Calculated properties

Task: estimate the the study of adsorption in HSE06 (starting from r2SCAN+rVV10's structures) result for a (001)-oriented RhAsSe surface [Pbca].
Answer: HSE06 adsorption energy of O 2.12 eV